When C16H8F4I2N2O2 (P-1) is calculated with HSE06+D3, the mean electron effective mass is 1.65 m_e.
We ran HSE06+D3 on AsOF (Cc) and found that its mean electron effective mass is 0.84 m_e.
We ran SCAN on LaLiCdAs2 (P3m1) (+0.75% isotropic strain within the (0001) plane) (remark: doubtful) and found that its mean electron effective mass is 0.57 m_e.
When In2Si2O7 (C2/m) (uniaxial [001] strain of +1.6%) is calculated with DFT-PBEsol, the mean electron effective mass is 0.35 m_e.
When BaSrCl4 (P4/mmm) (+0.8% isotropic strain within the (110) plane) is calculated with hybrid DFT (HSE06), the mean electron effective mass is 0.47 m_e.
When C6H14F2N2O10Sn2 (P-1) (P = 1 GPa) is calculated with TASK (remark: doubtful), the mean electron effective mass is 3.35 m_e.
We ran hybrid DFT (HSE06) on Cu2MnZrS4 (Fmm2) and found that its mean electron effective mass is 0.65 m_e.
We ran DFT-PBEsol on Mg3NiO4 (Cmmm) (remark: doubtful) and found that its mean electron effective mass is 1.51 m_e.
When Al2Ga2S5Se (C2) (+0.75% isotropic strain within the (001) plane) is calculated with hybrid DFT (HSE06), the mean electron effective mass is 0.47 m_e.
When Sr3Bi2O4Te2 (R-3m) is calculated with HSE06+D3(BJ), the mean electron effective mass is 0.47 m_e.
When K6Fe2O5 (Cm) (+0.8% uniaxial strain along [001]) is calculated with DFT (r2SCAN), the mean electron effective mass is 0.93 m_e.
When Cu2HgSiSeS2Te (Cm) (uniaxial [001] strain of +2%) is calculated with DFT (r2SCAN) (remark: doubtful), the mean electron effective mass is 0.15 m_e.
When M-type LuTaO4 (C2/c) (+1% isotropic strain within the (001) plane) is calculated with SOGGA11 (remark: doubtful), the mean electron effective mass is 1.53 m_e.
We ran AK13 on C5H3I2N (Fmm2) (at 2 GPa) (remark: doubtful) and found that its mean electron effective mass is 1.13 m_e.
When SiGeS4 (I-4) (-3% biaxial strain in (100), no Poisson relaxation) is calculated with SCAN, the mean electron effective mass is 0.85 m_e.
When C8H6Te2 (P21/c) is calculated with HSE06+D3, the mean electron effective mass is 2.16 m_e.
We ran MS1 on monoclinic Y2O3 (C2/m) and found that its mean electron effective mass is 1.10 m_e.
We ran rev-vdW-DF2 on SnPb3O6 (R3) (remark: doubtful: two programs disagree under rev-vdW-DF2) and found that its mean electron effective mass is 0.61 m_e.
When CdMg7S6Se2 (P3m1) is calculated with DFT (r2SCAN), the mean electron effective mass is 0.31 m_e.
We ran DFT (LDA) on ScBr2I (C2/m) (remark: doubtful) and found that its mean electron effective mass is 1.34 m_e.
We ran DFT-PBEsol on Ca2PtO4 (Cmmm) (P = 6 GPa) and found that its mean electron effective mass is 1.11 m_e.
We ran DFT (r2SCAN) on wurtzite-derived ZnSiN2 and found that its mean electron effective mass is 0.34 m_e.
We ran LDA+U on SrSnHf2O6 (R3) and found that its mean electron effective mass is 1.25 m_e.
When triclinic Ag2Mo2O7 (+1% isotropic strain within the (100) plane) is calculated with DFT-PBEsol (remark: doubtful), the mean electron effective mass is 1.36 m_e.
When CTe2 (Pbcn) is calculated with HSE06+D3 (remark: doubtful), the mean electron effective mass is 0.74 m_e.
We ran r2SCAN-L on NaRhS2 (P-3m1) and found that its mean electron effective mass is 0.43 m_e.
When high tridymite (SiO2) (sheared by +2.25% between the [11-20] and [0001] axes) is calculated with DFT-PBEsol, the mean electron effective mass is 0.58 m_e. In the lab, SiO2 (amorphous) shows an electron mass of 0.5 m_e (film, tunnelling effective mass, thermally grown thin oxide, Fowler-Nordheim tunnelling).
When C2H6Zn (P21/c) (P = 1 GPa) is calculated with rVV10, the mean electron effective mass is 1.25 m_e.
When SrMg3SnN4 (Cm) is calculated with WC, the mean electron effective mass is 0.15 m_e.
When MgSnBr6 (P312) is calculated with MGGAC, the mean electron effective mass is 0.35 m_e.
We ran HSE12s on MgAg2HfSe4 (I-4) and found that its mean electron effective mass is 0.44 m_e.
When K2GeBr6 (I4/m) is calculated with DFT (r2SCAN), the mean electron effective mass is 0.49 m_e.